Crystal & Space group & System & Theory & Result \\
\hline
P3 Te4 Y8 Zn1 & #166 & - & r2SCAN+rVV10 & interband contribution to ε$_2$ at 0.5 eV 43; interband contribution to ε$_2$ at 0.75 eV 30; interband contribution to ε$_2$ at 1 eV 17; interband contribution to ε$_2$ at 1.25 eV 9.6; interband contribution to ε$_2$ at 1.5 eV 5.6; interband contribution to ε$_2$ at 2 eV 4.7 \\
Ti2Mn2RuIrSi2 & P-4m2 & 99Ru Mössbauer spectrum & DFT-r2SCAN & isomer shift at Ru nuclei with respect to a metallic Ru absorber -0.19 mm/s; nuclear quadrupole coupling constant of ruthenium 0.00 mm/s; electric field gradient V$_{zz}$ at Ru 0.012 ×10²¹ V/m²; Ru quadrupolar asymmetry parameter η$_Q$ 0.00 \\
Ni2 Pd1 Zn8 & #12 & - & DFT-r2SCAN & C$_{44}$ 76.0 GPa; C$_{55}$ 29.6 GPa; C$_{66}$ 83.6 GPa; C$_{15}$ -7.6 GPa; C$_{25}$ 15.7 GPa; C$_{35}$ 4.2 GPa \\
Th2NbB6C3 & P6/mmm & - & DFT-r2SCAN & ω$_p$ 3.20 eV; Fermi-surface rms average of v$_F$ 4.15 ×10⁵ m/s; ρλ 23.8 ×10⁻¹⁶ Ω m²; lowest plasma frequency ω$_p$ 2.91 eV; largest principal plasma frequency 3.72 eV; figure of merit ρλ along the optimal transport axis 19.1 ×10⁻¹⁶ Ω m² \\